Calculations on the splitting of an acac ligand from adsorbed Ir(acac)3, giving adsorbed Ir(acac)2 and co-adsorbed acac, on the iridium (111) surface precovered with 3.1 C2H5 per square nanometre (1.61 nm² cell, acac: acetylacetonate) with r2SCAN+rVV10//rev-vdW-DF2 (remark: the same calculation in rev-vdW-DF2 missed its lab check on clean surfaces' barriers; the clean surface was searched harder than the layer; DFT didn't follow the whole path; the clean surface's value is doubtful) yield a difference in gas-referenced transition-state energy between the covered and clean surfaces (covered − clean) of 0.97 eV.

Calculations on SiBrCH3* dissociation into CH3* and SiBr* on Mo(110) with rev-vdW-DF2 (remark: not checked against measurements) yield an energy of reaction with all species adsorbed separately of -0.82 eV.

With r2SCAN+rVV10 + transition-state theory with a kT/h prefactor, we obtain for a near-interface oxygen vacancy in the a-Al2O3/SnO(001) stack (1.7 Å into the amorphous Al2O3 from interface 1, total charge +1, reaction: H in the O vacancy → the vacancy + H on a nearby anion) (remark: one path at one site in one model; the products have a lower arrangement; not checked against measurements) a log10(k_rev/s⁻¹) with zero-point energy correction at 125 °C of 10.1 and a log10(k_rev/s⁻¹) with zero-point energy correction at 400 °C of 11.5.

Calculations on an MFM capacitor at V = 0 (film: Pca21 Hf0.5Zr0.5O2 (001), both electrodes: TaN (111) with Ta termination) (8 cation planes thick, ordered alloy, rock-salt TaN strained to fit the film, abrupt single-domain model, polarization counted from cubic fluorite, with 1 O added for each outermost cation at its top interface, polarized toward the top interface) with PBEsol on r2SCAN+rVV10 geometries (remark: not checked against measurements; an electrode reconstructed; an electrode reconstructed in the reference capacitor) yield a change in the top electron barrier on going from the stoichiometric to the off-stoichiometric interface of -0.96 eV.

Calculations on a surface Hf atom (bonded to 6 O, and to N of the adsorbate; 0.9 Å below the adsorbate-free surface's top heavy atom) beside the adsorbed product of the step SiH2(NEt2)2 → SiH2(NEt2)* + NEt2* on clean monoclinic HfO2(-111) surface (at a coverage of 0.76/nm²) with r2SCAN on r2SCAN+rVV10 geometries (remark: the product may have lower forms) yield a ground-state Bader charge of Hf of 2.64 e and an atoms-in-molecules (AIM) charge on Hf with the core vacancy present and its charge counted of 2.75 e.

Calculations on the reaction WF6 → WF5* + F* (dissociative adsorption) on clean Ge(100)-p(2×2) with buckled dimers (A = 1.28 nm² per surface cell) with HSE06-D3(BJ)//r2SCAN+rVV10 (remark: not checked against measurements) yield an adsorption energy of the reactant before it reacts (negative values mean binding) of -0.59 eV, a ΔE_rxn from the separated reactants to the product of -0.75 eV and an energy of reaction from isolated reactants to product, at the best site identified of -0.97 eV.

Calculations on an unsupported (0001) nanosheet of 7 cation layers taken from the wurtzite polymorph of GaN (P6_3mc) (2×2 cell (35 Å²), OH⁻ on the +P face and H⁺ on the −P face, 3 each, 1 Sc-for-Ga substitution(s) in the outermost cation layer at the −P surface) with r2SCAN+rVV10 (remark: not checked against measurements; sensitive to the arrangement of H; the k-mesh can miss a band edge) yield an ionisation potential at the positive polar surface of 5.12 eV, an ionization energy (IE) at the face with negative polarization charge of 4.22 eV, an EA (positive polar face) of 2.90 eV, an electron affinity (EA) on the face with negative polarisation charge of 2.00 eV and a calculated band gap (counting any surface states) of 2.22 eV.

Calculations on an isolated slab with 6 metal-atom layers built from bulk P42/nmc ZrO2 in the (101) orientation (planes indexed in a 3.6 Å × 3.6 Å × 5.2 Å cell, no surface passivation, 1 substitutional Ba (Zr site, 2nd cation layer) and 1 vacant O site per 45 Å² cell) with r2SCAN on r2SCAN+rVV10 geometries (remark: not checked against measurements) yield a solution energy per barium atom from rock-salt BaO, releasing monoclinic ZrO2 of 0.190 eV per Ba and a change in the vacuum level difference across the slab relative to the undoped slab (surface closer to the dopants minus surface farther away) of -0.56 eV.

With LAK on r2SCAN geometries, we obtain for an O atom (bonded to 2 In and 2 Zn; 3.54 Å from the defect) at interstitial H (charge +1; as a hydroxyl; nearest metals In at 2.3 Å, In at 2.6 Å, In at 2.7 Å, In at 2.9 Å and In at 3.3 Å) in a-InGaZnO (In:Ga:Zn = 3:1:1) (remark: such values missed their lab check; a learned potential made the glass; includes a lasting rearrangement of the glass) an electric quadrupole coupling constant C_Q of the O-17 nucleus of 3.62 MHz.

With HSE06 on r2SCAN+rVV10 geometries, we obtain for a bilayer of PtSSe (Se-Pt-S from the bottom) on PtSSe (S-Pt-Se from the bottom) in AbC AcB stacking (sites lettered from the bottom, anions in capitals) (remark: not checked against measurements) a vacuum-aligned VBM (upper-side vacuum as zero, at 0.23 of the Γ-to-K path) of -6.565 eV, a contribution of layer 1 from the bottom to the valence band maximum of 52 %, a contribution of layer 2 from the bottom to the valence band maximum of 48 %, an E_CBM − E_vac(top) at 0.50 of the way from Γ to M of -4.836 eV, a projected weight of the lowest-energy conduction band state on layer 1 from the bottom of 45 % and a projected weight of the lowest-energy conduction band state on layer 2 from the bottom of 55 %.

With HSE06 (relaxed in HSE06), we obtain for single hydrogen atom at an oxygen vacancy site in amorphous In-Ga-Zn oxide, cation ratio In:Ga:Zn = 1:1:4 (remark: a learned potential made the glass; not checked against measurements; the RPA puts such levels lower in energy; some of its traps are shallow in r2SCAN, and may ionise in a larger cell; at some sites another trap is over 1 eV lower) a site-to-site standard deviation of the +1/-1 thermodynamic transition level, allowing any energy-lowering hop in each charge state of 0.20 eV.

With DD-PBE0 on HSE06 geometries, we obtain for an Au atom occupying a Si lattice site (AuSi) in zinc-blende SiGe (an ordered alloy, charge +1, spin 1, about C1 symmetry, nucleus: Si with 4 Ge at 2.38 to 2.41 Å, 3.96 Å from the atom with the most spin, mean of 2 alike) (remark: the ground state is unsure; the isotropic part lacks core polarization) a ²⁹Si isotropic hf coupling (Axx + Ayy + Azz)/3 of -4.94 MHz and an A_dip(²⁹Si) (A∥ = A_iso + 2A_dip) of -2.06 MHz.

With ωB97M-V//ωB97X-D3(BJ), we obtain for the gas-phase oxidative addition Ru(C2H5)Cp(CO) + HF → RuH(C2H5)CpF(CO) (remark: this method missed its lab check on activation energies; part of the path wasn't followed, so the barrier may be higher) an enthalpy of activation at 298 K (singlet pathway, from separated reactants) of 86.3 kJ mol⁻¹.

With r2SCAN meta-GGA, we obtain for P at the Ru(0001)/N-terminated WC-type TaN(0001) coincidence interface (1.01 nm² of interface per solute atom, surface cell ratio 16:13, relative rotation 13.9°, residual TaN strain 2.2% / 2.2%) (remark: not checked against measurements; an idealized interface, with no sites tried inside the TaN; the fracture surfaces are metastable) a free-surface segregation energy of a solute from a substitutional site in bulk Ru to the Ru fracture surface (negative if bound) of -2.61 eV.

Calculations on a CH adlayer on Al-terminated D0₂₃ ZrAl3(110) (in-plane cell area 1.47 nm²) with r2SCAN+rVV10//rev-vdW-DF2 (remark: not checked against measurements; the surface itself rearranges) yield an adlayer formation energy per adsorbate at 10.2/nm², with gaseous CH4 and H2 as reference states of 1.64 eV.

With r2SCAN meta-GGA, we obtain for the 15 O atoms (those within 4 Å of the defect) at an O vacancy holding two H (charge 0; as two H on metals; the missing O was bonded to 3 Ga; nearest metals Ga at 1.9 Å, Ga at 2.0 Å, Ga at 2.1 Å, Ga at 3.7 Å and Ga at 3.9 Å) in a-In-Ga-O (cation ratio In:Ga = 1:5) (remark: not checked against measurements; a learned potential made the glass) a mean initial-state O 1s core-level shift (CLS) in binding energy vs. the same atoms without the defect of 0.05 eV.